Computed values

formula & space group & method & remark & formation energy [eV per atom] \\
\hline
TaMoCo6 & P-6m2 & MS2 & doubtful: it includes the strain energy of another functional's geometry & -0.1 \\
Cu6InBi & Pmm2 & GGA-PBE & - & 0.1 \\